Computed values

## zirconium diboride (ZrB₂) (No. 191), dissolved Si, Δμi ≤ 0 and vacancy E_f ≥ 0 as the only bounds on the rich limits, no limits from other compounds
RPBE on r2SCAN geometries results
remark: not checked against measurements; may not be converged with the cell's size; this route is in doubt
equilibrium activation energy of diffusion as an interstitial, from its most stable site (Zr-rich): 10.67 eV
equilibrium activation energy of diffusion as an interstitial, from its most stable site (B-rich): 9.17 eV

## tungsten carbide (WC) (No. 187), dissolved Cr, Δμi ≤ 0 and vacancy E_f ≥ 0 as the only bounds on the rich limits, no limits from other compounds
RPBE on r2SCAN geometries results
remark: not checked against measurements
equilibrium activation energy of diffusion as an interstitial, from its most stable site (W-rich): 9.46 eV
equilibrium activation energy of diffusion as an interstitial, from its most stable site (C-rich): 9.86 eV

## trimolybdenum silicide (Mo₃Si) (No. 223), dissolved W, Δμi ≤ 0 and vacancy E_f ≥ 0 as the only bounds on the rich limits, no limits from other compounds
DFT-r2SCAN results
remark: not checked against measurements
equilibrium activation energy of diffusion as an interstitial, from its most stable site (Mo-rich): 9.01 eV
equilibrium activation energy of diffusion as an interstitial, from its most stable site (Si-rich): 9.45 eV

## molybdenum monocarbide (MoC) (No. 187), dissolved Ta, Δμi ≤ 0 and vacancy E_f ≥ 0 as the only bounds on the rich limits, no limits from other compounds
PBEsol on r2SCAN geometries results
remark: not checked against measurements; this route is in doubt
equilibrium activation energy of diffusion as an interstitial, from its most stable site (Mo-rich): 12.76 eV
equilibrium activation energy of diffusion as an interstitial, from its most stable site (C-rich): 13.21 eV

## tantalum metal (Ta) (No. 136), dissolved Li
PBEsol on r2SCAN geometries results
remark: the same calculation in r2SCAN missed its lab check
equilibrium activation energy of diffusion as an interstitial, from its most stable site: 2.29 eV

## molybdenum mononitride (MoN) (No. 62), dissolved Rh, Δμi ≤ 0 and vacancy E_f ≥ 0 as the only bounds on the rich limits, no limits from other compounds
RPBE on r2SCAN geometries results
remark: not checked against measurements; the perfect host can distort, which makes this less sure; this route is in doubt
equilibrium activation energy of diffusion as an interstitial, from its most stable site (Mo-rich): 6.46 eV
equilibrium activation energy of diffusion as an interstitial, from its most stable site (N-rich): 6.90 eV

## TaN (P-62m), dissolved Pd, rich limits set by the pure elements or spontaneous vacancies, ignoring other compounds
optB86b-vdW on r2SCAN geometries results
remark: not checked against measurements; may not be converged with the cell's size; this route is in doubt
equilibrium activation energy of diffusion as an interstitial, from its most stable site (Ta-rich): 6.84 eV
equilibrium activation energy of diffusion as an interstitial, from its most stable site (N-rich): 9.53 eV

## TaC (Fm-3m), dissolved Sn, rich limits set by the pure elements or spontaneous vacancies, ignoring other compounds
DFT-r2SCAN results
remark: not checked against measurements
equilibrium activation energy of diffusion as an interstitial, from its most stable site (Ta-rich): 12.21 eV
equilibrium activation energy of diffusion as an interstitial, from its most stable site (C-rich): 12.84 eV

## Mo2C (Pbcn), dissolved Rh, rich limits set by the pure elements or spontaneous vacancies, ignoring other compounds
PBEsol on r2SCAN geometries results
remark: not checked against measurements
equilibrium activation energy of diffusion as an interstitial, from its most stable site (Mo-rich): 5.10 eV
equilibrium activation energy of diffusion as an interstitial, from its most stable site (C-rich): 5.40 eV

## tungsten mononitride (WN) (No. 221), dissolved Y, Δμi ≤ 0 and vacancy E_f ≥ 0 as the only bounds on the rich limits, no limits from other compounds
DFT-r2SCAN results
remark: not checked against measurements
equilibrium activation energy of diffusion as an interstitial, from its most stable site (W-rich): 6.38 eV
equilibrium activation energy of diffusion as an interstitial, from its most stable site (N-rich): 6.94 eV

## ruthenium monosilicide (RuSi) (No. 221), dissolved Na, Δμi ≤ 0 and vacancy E_f ≥ 0 as the only bounds on the rich limits, no limits from other compounds
PBEsol on r2SCAN geometries results
remark: not checked against measurements
equilibrium activation energy of diffusion as an interstitial, from its most stable site (Ru-rich): 9.80 eV
equilibrium activation energy of diffusion as an interstitial, from its most stable site (Si-rich): 8.88 eV

## NbSi2 (P6222), dissolved Li, rich limits set by the pure elements or spontaneous vacancies, ignoring other compounds
DFT-r2SCAN results
remark: not checked against measurements
equilibrium activation energy of diffusion as an interstitial, from its most stable site (Nb-rich): 3.13 eV
equilibrium activation energy of diffusion as an interstitial, from its most stable site (Si-rich): 2.42 eV

## iridium dioxide (IrO₂) (No. 136), dissolved Ti, Δμi ≤ 0 and vacancy E_f ≥ 0 as the only bounds on the rich limits, no limits from other compounds
PBEsol on r2SCAN geometries results
remark: not checked against measurements; this route is in doubt
equilibrium activation energy of diffusion as an interstitial, from its most stable site (Ir-rich): 4.91 eV
equilibrium activation energy of diffusion as an interstitial, from its most stable site (O-rich): 7.56 eV

## palladium silicide (Pd₂Si) (No. 189), dissolved Co, Δμi ≤ 0 and vacancy E_f ≥ 0 as the only bounds on the rich limits, no limits from other compounds
DFT-r2SCAN results
remark: not checked against measurements; this route is in doubt
equilibrium activation energy of diffusion as an interstitial, from its most stable site (Pd-rich): 2.68 eV
equilibrium activation energy of diffusion as an interstitial, from its most stable site (Si-rich): 2.70 eV